First-principles data

crystal; case; functional; remark; q_N from Bader analysis before modification, averaged over surface N that will bond to 1 added H [e]; mean QTAIM (Bader) atomic charge of surface N in the modified surface, 1 added H attached [e]; mean interatomic distance, prior to modification, along the N–Si back bonds that stay intact, for surface N binding 1 added H [angstrom]; avg. N-Si back bond length, modified surface, intact bonds, surface N with 1 added H [angstrom]
amorphous Si₃N₄ model with F and NH, rearranged, after 1.7 HF per square nanometre have adsorbed; 1.16 nm² surface cell; r2SCAN+rVV10; "a rebuilt layer, which a real surface needn't reach; one patch of a glass that a learned potential made"; -2.20; -1.79; 1.746; 1.713